Compound & Space group & Case & Method & Theoretical E_g (direct) [eV] \\
\hline
magnesium carbodiimide & R-3m & (11-20) biaxial strain, ε = -0.5% & M06-SX & 6.104 \\
HgSb2SeSCl2 & Cm & (100) biaxial strain, ε = +2% & evGW0@r2SCAN & 2.501 \\